Calculated properties

Q: What does LAK on r2SCAN geometries give for a Ga atom (bonded to 4 O; 3.16 Å from the defect) at an O vacancy holding one H (charge -1; as H on metal; the missing O was bonded to 2 Ga and 1 Zn; nearest metals Ga at 2.0 Å, Ga at 2.2 Å, In at 2.6 Å, Zn at 2.6 Å and Ga at 3.3 Å) in a-InGaZnO₄ at a low density of 5.24 g/cm³ (remark: such values missed their lab check; a learned potential made the glass; it may ionize in a larger cell; metals trap two of the electrons, and in HSE06 such forms are almost never as stable as charge +1; the sign means little, as η is near 1)?
A: The ⁷¹Ga quadrupole coupling constant (C_Q) is 16.7 MHz.